1. N_O with added F near the a-HfO₂/a-In₂O₃ interface, in the amorphous In₂O₃, 5.5 Å away from interface 1: HSE06 (remark: one site in one model; the glass itself may hold the carrier; includes a wider rearrangement of the stack; an unsure charge correction; its depth differs with its charge; this method missed its lab check) thermodynamic transition level ε(+6/+4) relative to the valence band maximum of amorphous In₂O₃ 1.84 eV